C18H10F3NO6S4 in P-1, at 1 GPa | HSE06+D3(BJ) (remark: doubtful: the cell isn't fully relaxed) | min. optical phonon freq. at Γ (imag. as negative): 26.90 cm^-1